Computed values

tetragonal K3In2I5 in I4/mmm, #139 | PBEsol | directional harmonic mean hole mass ⟨1/mh*⟩⁻¹: 0.345 m_e | arithmetic mean of the Voigt and Reuss shear moduli: 6.23 GPa | isotropic Young's modulus in the Voigt–Reuss–Hill (VRH) scheme: 16.34 GPa | elastic stiffness c11: 23.16 GPa | elastic stiffness c12: 16.63 GPa
orthorhombic TaAu in Cmme, #67, at 20 GPa | r²SCAN | lattice parameter a: 3.723 Å | lattice parameter b: 4.113 Å | c lattice constant: 8.435 Å | mass density: 19.44 g/cm³ | mean nearest-neighbour distance: 2.772 Å | minimum first-shell distance around Ta: 2.772 Å
monoclinic RbHS in P2_1/m, #11, +1.5% biaxial strain in the (010) plane | LDA | V/N: 24.1 Å³ per atom
hexagonal LaNiZn4 in P-6m2, #187 | AM05 | calculated bandgap: 0.00 eV
tetragonal ZnIn2SiP4 in I-42m, #121 | MACE-MPA-0+D3(BJ) (machine-learned potential) | V/N: 22.3 Å³ per atom
tetragonal HgS in P4_2/mnm, #136 | PBEsol | E_f: -0.17 eV per atom [experimental value: HgS (phase not stated): formation enthalpy = -58.16 kJ/mol, or -0.3014 eV/atom (298 K)]
SnSi3Ge4 in P3m1 | r²SCAN+rVV10 | E_f: 0.08 eV per atom
NbMoAl10 in P312 | PET-OMat-S (machine-learned potential) | lowest zone-centre optic mode frequency (negative when imaginary): 152.0 cm⁻¹
tetragonal CsRbCd2P2 in P4mm, #99, +1.6% biaxial strain in the (001) plane | mTASK | calculated direct band gap: 1.259 eV
Ti2TaMoNb2C6 in C2 | LDA | calculated bandgap: 0.00 eV
D022 NbPd3 in I4/mmm, +5.4% shear strain between [110] and [001] | r²SCAN (remark: without LO-TO splitting) | maximum zone-center phonon frequency (no LO-TO splitting): 209 cm⁻¹
trigonal MgZn3Te4 in P3m1, #156 | PET-OMat-S (machine-learned potential) (remark: without LO-TO splitting) | maximum zone-center phonon frequency (no LO-TO splitting): 270 cm⁻¹
ScRuSi in P-62m | HSEsol | mean density of states in a window of roughly ±0.2 eV centred on EF: 0.136 states/eV per atom
cubic Ag3Sn in Pm-3m, #221 | r²SCAN | bulk modulus B0: 89 GPa
tetragonal CsKLi2Se2 in P4mm, #99 | r²SCAN | conduction-band effective mass: 0.32 m_e
cubic K2TaRuO6 in Fm-3m, #225 | HSE06 | highest spin moment of any atom: 1.782 Bohr magnetons
monoclinic CsGaBr3 in C2/m, #12 | PET-OMat-S (machine-learned potential) | bulk modulus B0: 5 GPa
orthorhombic Fe3Ga in Immm, #71 | r²SCAN (remark: without LO-TO splitting) | maximum zone-center phonon frequency (no LO-TO splitting): 291 cm⁻¹
cubic Cs2SrCdCl6 in Fm-3m, #225 | PBEsol | V/N: 31.5 Å³ per atom
orthorhombic Al5N2P2As in Imm2, #44 | PBEsol (remark: doubtful) | directional harmonic mean hole mass ⟨1/mh*⟩⁻¹: 0.484 m_e
WC-type HfS | PET-OMAD-S (machine-learned potential) | maximum zone-centre vibrational frequency of the computational cell: 351.6 cm⁻¹
PdNi4AlP in P4/mmm | PBEsol | bulk modulus B0: 206 GPa
monoclinic Zn3Si2GeP6 in C2, #5 | PET-MAD-S 1.6+D3(BJ) (machine-learned potential) | bulk modulus B0: 83 GPa
tetragonal Ti2Ru3Al in P4/mmm, #123, +2.4% biaxial strain in the (001) plane | PBEsol | mean density of states in a window of roughly ±0.2 eV centred on EF: 0.469 states/eV per atom | energy difference ΔE with respect to the unstrained lattice: 21.86 meV/atom | direction-averaged in-plane stress σip (positive for tension): 10.14 GPa